compound; symmetry; system; functional; remark; result
gaseous AuCl(vtms); -; vtms: vinyltrimethylsilane; PBE0-D3(BJ); -; "total dipole moment 5.93 D; HOMO eigenvalue -7.43 eV; calculated E_LUMO − E_HOMO 5.71 eV; vibrational zero-point energy 411.0 kJ/mol; standard molar entropy at 298 K 484 J/(mol K); harmonic wavenumber of the strongest infrared band 869 cm⁻¹"
bare W(110); -; "reaction Hf(NMe2)4 → Hf(NMe2)3* + NMe2* (Hf(NMe2)4 = tetrakis(dimethylamido)hafnium) at a full inhibitor layer of methanethiol (bound by MeSH → CH3S* + ½ H2; 8.1 per nm²), 1.48 nm² cell"; rev-vdW-DF2//r2SCAN+rVV10; "not checked against measurements; from a constrained structure, not a true saddle"; "apparent activation energy relative to the separated reactants 4.76 eV; activation energy from the adsorbed state 5.40 eV; increase in TS energy caused by the inhibitor, relative to the uninhibited surface, each at its best site 7.76 eV"
In2O3 (amorphous); -; random O atom, pristine; r2SCAN with half a core hole; "such values missed their lab check; a learned potential made the glass"; "centroid of the O K-edge X-ray absorption spectrum between 528 and 548 eV, broadened by 1 eV, aligned to the experimental peak of ZnO and averaged over 32 sites 538.35 eV; O K-edge absorption centroid (528–548 eV, 1 eV broadening, calibrated to the measured ZnO peak, minimum over 32 sites) 537.79 eV; center of gravity of the O K-edge absorption spectrum between 528 and 548 eV (broadened by 1 eV, calibrated against the measured peak of ZnO, highest of 32 sites) 538.74 eV; site-to-site scatter of the normalized first moment of the O K-edge absorption spectrum (1σ, 32 sites) 0.22 eV; centre of gravity of the oxygen K-edge absorption spectrum over 528–548 eV, with 1 eV broadening and calibration to the measured peak of ZnO, averaged across the 13 sites with 3 In as bonded neighbours 538.37 eV; centre of gravity of the oxygen K-edge absorption spectrum over 528–548 eV, with 1 eV broadening and calibration to the measured peak of ZnO, averaged across the 19 sites with 4 In as bonded neighbours 538.33 eV"
the aqueous cleavage of the Si-N bond of Si(NH2)2(OH)-NHSiH3 (a cluster model of silicon nitride) by water (helped by acetic acid); -; 3 further explicit waters, etchant at 1 mol/L, associative path; r2SCAN-D4/SMD//B3LYP-D4; this method missed its lab check; "Gibbs free energy of the reactant complex relative to the separated reactants at 25 °C -4.3 kJ/mol; activation free energy from the separated reactants to the first transition state (Si–O bond formation) at 25 °C 14.1 kJ/mol; relative Gibbs energy of intermediate 1 (adduct, 25 °C, separated reactants = 0) 2.1 kJ/mol; Gibbs free energy of the second intermediate (adduct) relative to the separated reactants at 25 °C -12.0 kJ/mol; ΔG‡ of TS3 (step with 2 H transfers) with respect to the separated reactants at 25 °C -14.6 kJ/mol; relative Gibbs energy of intermediate 3 (adduct, 25 °C, separated reactants = 0) -51.3 kJ/mol"
In-Ga-O in the amorphous phase (In:Ga at. ratio 1:2); -; "O atom (bonded to 2 In and 1 Ga; 3.93 Å from the defect) at an O vacancy (charge 0; the missing O was bonded to 2 In and 2 Ga; nearest metals Ga at 1.8 Å, In at 1.8 Å, Ga at 2.2 Å, In at 2.8 Å and Ga at 3.5 Å)"; r2SCAN meta-GGA; "not checked against measurements; a learned potential made the glass; includes a lasting rearrangement of the glass; with the core hole its sign may differ"; "initial-state O 1s core-level shift (CLS) from the mean O binding energy in the defect-free film -0.26 eV; initial-state O 1s core-level binding energy shift relative to the same atom in the defect-free structure -0.19 eV"
gaseous SiH(NEt2)⁺; -; doublet, cation of: (diethylamido)hydridosilicon; ωB97X-D3(BJ); -; "center-to-ligand Si-H separation 1.495 Å; interatomic distance d(Si-N) 1.642 Å; θ(H–Si–N) 115 °"
Al on Ti's site in a stack of monoclinic ZrO2(010) between TiN(001) electrodes; -; in the electrode's outer plane at interface 1, at a site bonded to 5 N + 1 O, 9.2×10¹³ per cm²; DFT (PBEsol); "one site in one model; not checked against measurements"; formation energy with E_F pinned to the electrode's Fermi level, against fcc Al and hcp Ti 1.60 eV
an isolated pair of neutral Fe and Cd atoms; -; lowest electronic state found; scalar-relativistic r2SCAN; -; "energy separation of the two lowest-lying electronic configurations found at an internuclear distance of 1.5 Å 0.05 eV; energy separation of the two lowest-lying electronic configurations found at an internuclear distance of 1.6 Å 0.11 eV; energy separation of the two lowest-lying electronic configurations found at an internuclear distance of 1.8 Å 0.13 eV; energy separation of the two lowest-lying electronic configurations found at an internuclear distance of 2 Å 0.14 eV; energy separation of the two lowest-lying electronic configurations found at an internuclear distance of 2.2 Å 0.08 eV; energy separation of the two lowest-lying electronic configurations found at an internuclear distance of 2.4 Å 0.01 eV"
amorphous In-Zn oxide (In:Zn = 1:3); -; "Zn atom (bonded to 4 O; 3.39 Å from the defect) at an O vacancy holding two H (charge +2; as one H on metal and a hydroxyl; the missing O was bonded to 1 In and 3 Zn; nearest metals Zn at 2.0 Å, Zn at 2.3 Å, Zn at 2.4 Å, In at 2.4 Å and Zn at 3.2 Å)"; r2SCAN meta-GGA; "not checked against measurements; a learned potential made the glass; without the cell's charged background, about 0.2 eV higher per unit of positive charge; with the core hole its sign may differ"; "initial-state Zn 1s core-level shift (CLS) from the mean Zn binding energy in the defect-free film 0.45 eV; initial-state Zn 1s core-level binding energy shift relative to the same atom in the defect-free structure 0.36 eV"
dissociative electron ionisation of an isolated HBr molecule (products: Br, H⁺, 2 e⁻); -; -; CCSD(T)//ωB97X-D3(BJ); not checked against measurements; thermochemical reaction threshold ΔE(0 K) 17.27 eV
ruthenium monoaluminide; Pm-3m; Ir-on-Al substitution; RPBE; it's magnetic in only some functionals; μ_Ir of the defect atom (local, > 0 if aligned with the cell moment) 0.00 μ_B
(3 NH2 + 1 NH3) per 4 top Al atoms on AlN(0001); -; reaction N-H* + MoOCl4 → N-MoOCl3* + HCl, simulation cell cross-section 1.00 nm²; optB88-vdW//r2SCAN+rVV10; "not checked against measurements; other bonds change too; the polar slab has an unscreened field"; reaction energy including product desorption, relative to the separated reactants -0.67 eV
Ge(GeH3)(OH)2-H + HO2⁻ reaction (aqueous Ge–H oxidation, Ge cluster model); -; stepwise oxidative pathway, 1 M etchant, 3 added explicit waters; ωB97M-V/C-PCM//B3LYP-D4; "this method missed its lab check; probably too high, as this functional overestimates saddles with a long O-O bond"; Gibbs free energy change from the free reactants to the second transition state (H–O bond forms as the Ge–H and O–O bonds break) at 25 °C 94.5 kJ/mol
gas-phase reaction Mo(O)H4 → Mo(O)H3 + H; -; -; CCSD(T)//PBE0-D3(BJ); "not checked against measurements; a structure keeps a stray imaginary mode"; BDE at 298 K 263.2 kJ/mol
gas-phase reaction TaCl2(NMe2)3 → TaCl(NMe2)3 + Cl; -; -; ωB97M(2)//PBE0-D3(BJ); -; BDE at 298 K 412.8 kJ/mol
P-doped (21-31) twin boundary in hcp Ru; -; 1.07 solute atoms/nm²; DFT (PBEsol); the same calculation in r2SCAN missed its lab check; strongest-binding-site segregation energy, relative to the most stable site in bulk Ru (negative if bound) -2.02 eV
amorphous InGaZnO_x (In/Ga/Zn molar ratio 5/1/6); -; "O atom (bonded to 1 In and 3 Zn; 2.55 Å from the defect) at an O vacancy holding two H (charge +2; as one H on metal and a hydroxyl; the missing O was bonded to 1 In and 3 Zn; nearest metals Zn at 1.8 Å, In at 2.0 Å, Zn at 2.4 Å, Zn at 2.4 Å and In at 3.6 Å)"; LAK on r2SCAN geometries; "such values missed their lab check; a learned potential made the glass; includes a lasting rearrangement of the glass"; ¹⁷O NMR quadrupolar coupling parameter C_Q 3.60 MHz
amorphous InGaZnO_x (In/Ga/Zn molar ratio 1/3/6); -; "O atom (bonded to 1 In, 1 Ga and 1 Zn; 3.93 Å from the defect) at interstitial H (charge -1; as a hydroxyl; nearest metals Zn at 2.4 Å, Zn at 2.4 Å, Zn at 2.6 Å, Ga at 2.7 Å and Ga at 2.8 Å)"; r2SCAN meta-GGA; "such values missed their lab check; a learned potential made the glass; metals trap two of the electrons, and in HSE06 such forms are almost never as stable as charge +1; includes a lasting rearrangement of the glass"; "¹⁷O NMR quadrupolar coupling parameter C_Q 5.22 MHz; quadrupolar asymmetry parameter η_Q 0.41"
adsorbed MoBr3 on Mo(110) with preadsorbed I at 5.3 atoms/nm²; -; cell cross-section 1.12 nm^2; RPBE//rev-vdW-DF2; "the same calculation in rev-vdW-DF2 missed its lab check on clean surfaces; the layer rearranges into a higher form than its reference, and a lower one may exist"; E_ad (negative = bound) -1.63 eV
4H-carborundum; P63mc; Ar interstitial; DD-RSH-CAM; -; "shortest Ar–C separation, defect charge +2 1.73 Å; shortest Ar–C separation, defect charge +1 2.01 Å; shortest Ar–Si separation, defect charge 0 2.01 Å"
gaseous CoH(CO)2; -; name: dicarbonylhydridocobalt; binary-encounter-Bethe (BEB) theory on Hartree-Fock orbitals with an ωB97M-V threshold; "not checked against measurements; its ionization threshold is unsure; Hartree-Fock's electronic state may differ from DFT's"; "total electron impact ionisation cross-section at 70 eV 7.90 Å²; total electron impact ionisation cross-section at 100 eV 8.18 Å²; total electron impact ionisation cross-section at 200 eV 7.26 Å²; total electron impact ionisation cross-section at 500 eV 4.76 Å²; total electron impact ionisation cross-section at 1000 eV 3.04 Å²"
the gas-phase reaction BH2(NiPr2) → BH2(NHiPr) + propene; -; -; transition-state theory on PBE0-D3(BJ); not checked against measurements; "log10 of the HPL rate constant k∞ in s⁻¹ at 200 °C -22.8; log10 of the HPL rate constant k∞ in s⁻¹ at 300 °C -16.2; log10 of the HPL rate constant k∞ in s⁻¹ at 400 °C -11.7"
Sc adatom on a freestanding h-BN monolayer; -; -; HSE06 hybrid DFT; -; "thermodynamically stable charge state with the Fermi level at mid-gap 0.00 e; q_max (stable charge states) 1 e; lowest accessible stable charge state q -1 e"
amorphous SiO2 with 4.1 OH/nm²; -; "reaction Ru(acac)2(CO)2 → Ru(acac)2(CO)* + CO (Ru(acac)2(CO)2 = bis(acetylacetonato)dicarbonylruthenium) at a full inhibitor layer of bis(dimethylamino)dimethylsilane (bound by SiMe2(NMe2)2 + H* → SiC4H12N* + C2H7N; 2.1 per nm²), less one molecule per cell,, simulation cell cross-section 1.45 nm²"; optB88-vdW//r2SCAN+rVV10; "not checked against measurements; an unconfirmed saddle; one patch of a glass that a learned potential made; the reference layer relaxed to a lower form; the slab has a lower form"; "apparent activation energy relative to the separated reactants 0.92 eV; activation energy from the adsorbed state 2.46 eV; increase in TS energy caused by the inhibitor, relative to the uninhibited surface, each at its best site 0.46 eV"